Simulation summary

Formula & Symmetry & System & Functional & Remark & Result \\
\hline
Co & Fm3̄m & close-packed step with a triangular microfacet (type B) between (111) terraces, unreconstructed monolayer-high step modeled by a (221) vicinal slab with 7.1 Å terraces, at the Co site having 11 neighbors within a radius of 2.94 Å & PBEsol & - & displacement u⊥ from the bulk lattice site (normal to the vicinal plane, positive outwards) 0.04 Å; mean bond strain with respect to the bulk crystal -0.3 %; εd − EF (occupied states only) -2.21 eV; atomic magnetic moment 1.60 μ_B \\
β-Si3N4(0001) with 6.0 NH2 and 6.0 NH per nm² & - & etch step (*N)2(*NH)TiF + HF(g) → (*N)2TiF2···*NH2 (HF adding across the Ti-N back bond (to *NH); Ti in place of the reacting Si atom), 1.50 nm² cell & r²SCAN+rVV10 & this method missed its lab check on barriers & E(TS) − E(adsorbed reactants) 0.65 eV; ΔE‡ measured from the separated reactants -0.11 eV; Ea,rev 0.94 eV \\